We ran r²SCAN+U+rVV10 on orthorhombic CoMnO4 in Pmc21 and found that its RMS atomic displacement (O, a axis, 298 K) is 0.070 Å, its O rms displacement from equilibrium along b, ⟨u_b²⟩^(1/2), at 298 K is 0.070 Å and its r.m.s. amplitude of thermal vibration of O along the c-axis at T = 298 K is 0.092 Å.